Task: estimate the r2SCAN result for Be2CdS2Se (#36).
Answer: CBM effective mass 0.51 m0